Simulation summary

When gaseous InCl3(OH2) (name: aquatrichloroindium) is calculated with G0W0@ωB97X-D3(BJ)//ωB97X-D3(BJ) (remark: not checked against measurements), the EB of occupied level 8 (numbered from the HOMO, degenerate levels grouped) is 21.3 eV, the EB of occupied level 9 (numbered from the HOMO, degenerate levels grouped) is 24.0 eV, the EB of occupied level 10 (numbered from the HOMO, degenerate levels grouped) is 24.7 eV, the EB of occupied level 11 (numbered from the HOMO, degenerate levels grouped) is 25.9 eV, the EB of occupied level 12 (numbered from the HOMO, degenerate levels grouped) is 26.2 eV and the EB of occupied level 13 (numbered from the HOMO, degenerate levels grouped) is 34.9 eV.